Computed values

compound & system & functional & remark & result \\
\hline
atomic F on Mo(321) & - & r²SCAN+rVV10//rev-vdW-DF2 & the same calculation in rev-vdW-DF2 missed its lab check & adsorbate binding energy (negative = attractive) -5.81 eV; formation energy with HF(g) and H2(g) as reference states -2.14 eV \\
amorphous Al2O3 on monolayer WSe2 & Al atom (bonded to 4 O at 1.69 to 1.78 Å; 6.1 Å into the amorphous Al2O3 from the interface) in a stack & r²SCAN ΔSCF on HSE06+D3(BJ) geometries & atoms' shifts narrowly missed their lab check; one small model of the interface; the frozen core made Al's shifts 12% off in test molecules & Al 2p binding energy shift relative to the average inside the amorphous Al2O3 -0.21 eV \\
2H-MoS2:V (P63/mmc, 12.5% Mo-site substitution, [V] = 2.3×10²¹ cm⁻³) & bulk layered compound, periodic impurities in the neutral charge state, lattice vectors from r2SCAN+rVV10 before doping, SOC off & TASK on r²SCAN+rVV10 geometries & the same calculation in HSE06 missed its lab check; the band is ill-defined at some k-points & optical (conductivity) effective mass of holes 0.945 m_0; bare free-carrier plasmon energy 1.83 eV \\
conversion of aqueous [Zn(H2O)6]²⁺ to [Zn(H2NSO3)(H2O)5]⁺ by uptake of H2NSO3⁻ and loss of H2O & ligand, in any protonation state: sulfamate & ωB97M-V/C-PCM//B3LYP-D4 with no outer waters & the same calculation in ωB97M-V/SMD missed its lab check & base-10 logarithm of the binding constant K at 25 °C 4.1 \\
amorphous InGaZnO4 (cooled at 270 K/ps) & Ga atom (bonded to 4 O; 3.99 Å from the defect) at an O vacancy (charge 0; the missing O was bonded to 2 In and 2 Zn; nearest metals Zn at 1.7 Å, In at 1.9 Å, In at 2.1 Å, Zn at 2.6 Å and Zn at 3.2 Å) & r²SCAN & such values missed their lab check; a learned potential made the glass & ⁷¹Ga QCC (C_Q) 14.1 MHz; electric field gradient asymmetry parameter 0.45 \\
Pca2_1 ZrO2 (001) slab in vacuum (4 cation layers) & polar axis [001], substitutions of 2 F for one O, 2 per side per 27 Å², surfaces named by the polarization before relaxation & HSE06 on r²SCAN+rVV10 geometries & not checked against measurements; the film left that phase as it relaxed, and what it became depends on the search; rough, as the bare film leaves this phase & ΔE_rxn per O exchanged for 2 F (clean-slab reference, HF consumed, H2O formed, negative if favored) -2.350 eV \\
ZnO & F_O–N_O center, charge +1, spin 1/2, about Cs symmetry, nucleus: Zn with 3 O at 1.95 to 1.97 Å and 1 N at 2.03 Å, 2.03 Å from the atom with the most spin, mean of 2 alike & DD-PBE0 on HSE06 geometries & the isotropic part lacks core polarization & isotropic part of the zinc-67 hyperfine coupling -1.33 MHz; ⁶⁷Zn dipolar hyperfine coupling T (A∥ = a_iso + 2T) 8.25 MHz \\
Cp adsorbed on Si-terminated Mo3Si(110) & - & r²SCAN+rVV10//rev-vdW-DF2 & the same calculation in rev-vdW-DF2 missed its lab check & formation energy with CH4(g) and H2(g) as reference states 5.91 eV \\
α-cristobalite SiO2(101) with 4.9 Q³ silanols/nm² & Zr atom (in Cl3H2HfO3Zr; bonded to 2 O and 3 Cl) of the adsorbed product of the step Hf-O-H* + ZrCl4 → Hf-O-ZrCl3* + HCl (earlier: HfCl4 binds at O-H and loses Cl as HCl, then H2O replaces the grafted group's Cl with OH, releasing HCl (three times)), θ = 0.61 nm⁻² & r²SCAN ΔSCF on r²SCAN+rVV10 geometries & its lab check passed, but had no case like this; its calibration, in a metal, may not carry over; the product may have lower forms; less sure for a transition metal in a compound & Zr 3d5/2 core-electron binding energy (CEBE) from the adsorbate-free substrate's vacuum level on a scale anchored to one measured line 188.20 eV \\
Cu2O(100) with bridging OH at an areal density of 5.6/nm², standing in for copper's native oxide & MoF6 adsorbed, surface cell area 1.43 nm² & r²SCAN+rVV10 & not checked against measurements; a structure isn't fully relaxed; an electron probably moves on adsorption; the adsorbed molecule is an ion & adsorption energy of the intact molecule, negative when bound -1.92 eV \\
gaseous HNEt2 & name: diethylamine & ωB97M-V//ωB97X-D3(BJ) & - & change in cation energy upon geometry optimization from the neutral structure -0.69 eV \\
silicon vacancy close to the Si(001)/Si4O5N2 interface & 5.0 Å from interface 2 into the Si, bonded to 4 Si atoms & HSE06 & one site in one model; one charge is only metastable; the defect moves or rebonds away from this site; the carrier is trapped on other atoms nearby; this method missed its lab check; includes rebonding & ε_vert(-2→-1) − EV(Si) 1.18 eV; 1D configuration coordinate offset ΔQ, charge states -1/-2 4.8 amu^½ Å \\